1. Ir$_{5}$W$_{4}$Mg (P4/mmm): DFT-r2SCAN avg. Bader charge (Mg) 1.59 e, avg. Bader charge (W) 0.96 e, avg. Bader charge (Ir) -1.08 e
2. Zn$_{2}$AgSr$_{8}$ (Cm): DFT-r2SCAN distance between the nearest strontium and zinc atoms 3.23 Å, distance between the nearest strontium and silver atoms 3.32 Å
3. CoZr$_{4}$C$_{2}$ (Cmcm): DFT-r2SCAN number of electrons in occupied 4d states per Zr atom 2.9, occupied Zr 4d band center relative to the Fermi level -2.19 eV, number of electrons in occupied 3d states per Co atom 7.8, occupied Co 3d band center relative to the Fermi level -1.88 eV, number of electrons in occupied 2p states per C atom 3.3, occupied C 2p band center relative to the Fermi level -2.77 eV
4. MnAgP$_{2}$O$_{7}$ (P2$_{1}$/c): r2SCAN+U opposite-spin valence band edge below the VBM 0.32 eV, spin splitting between the conduction band edges 2.24 eV